{"formula": "ordered HfS₁.₇₅Te₀.₂₅", "sg": "Pm", "xc": "DFT (LDA)", "electronic density of states near the Fermi level (within about 0.4 eV) [states/eV per atom]": 0.156}
{"formula": "Pd₆FeCoAg₄", "sg": "I4/mmm", "xc": "DFT-PBEsol", "remark": "not the ground state", "electronic density of states near the Fermi level (within about 0.4 eV) [states/eV per atom]": 0.669, "near-EF spin polarization [%]": -41.43, "Hill-averaged shear modulus GH [GPa]": 56.50, "Hill-averaged Young's modulus [GPa]": 152.3, "Γ-point frequency of the computational cell's topmost phonon branch [cm-1]": 248.3, "maximum spin magnetic moment on a single atom [Bohr magnetons]": 3.130}